First-principles data

Calculations on ZnHfN2 (I-42d) with rSCAN (remark: doubtful: it includes the strain energy of another functional's geometry) yield a relative total energy (P3m1 phase taken as zero) of 98.50 meV per atom.